Computed values

[PBEsol on r2SCAN geometries] an extra Sn atom in amorphous In2O3, charge +4, mean over cells (remark: not checked against measurements; a learned potential made the glass; a lower path may be missing): Em (10 Å, from lowest-energy site) = 3.26 eV
[DFT (r2SCAN)] extra Ni atom in amorphous SiO2 with one OH group per six Si, q = +1, cell-to-cell mean (remark: not checked against measurements; the glass is a bond-switching model): Em (10 Å, from lowest-energy site) = 1.00 eV
[DFT (r2SCAN)] Mo interstitial in a-ZnSnO3, q = +5, cell-to-cell mean (remark: not checked against measurements; a learned potential made the glass; charge or spin leaves the guest in some cells; a saddle is unconfirmed; a lower path may be missing): Em (10 Å, from lowest-energy site) = 7.82 eV
[r2SCAN+rVV10 on r2SCAN geometries] In interstitial in a-Y2O3, q = +1, cell-to-cell mean (remark: not checked against measurements; a learned potential made the glass): Em (10 Å, from lowest-energy site) = 3.85 eV
[r2SCAN+rVV10 on r2SCAN geometries] Rh interstitial in a-La2O3, q = +1, cell-to-cell mean (remark: not checked against measurements; a learned potential made the glass; a lower path may be missing; the glass settles at the lowest site, which raises the barrier): Em (10 Å, from lowest-energy site) = 2.86 eV